First-principles data

PBEsol ΔSCF on r2SCAN geometries predicts that the F<sub>O</sub>–In<sub>Ga</sub> center in monoclinic Ga<sub>2</sub>O<sub>3</sub> (charge +1, on the Ga site with 6 O at 1.94 to 2.07 Å and the O site with 3 Ga at 1.84 to 1.94 Å, atom: Ga with 3 O at 1.80 to 1.81 Å and 1 F at 1.93 Å, 1.9 Å from the defect) (remark: such values missed their lab check, which had only other elements) has a Ga 2p binding energy shift with respect to the corresponding site in the pristine bulk of 0.98 eV and a Ga 2p core-level shift with respect to the site-averaged pristine bulk value of 1.05 eV.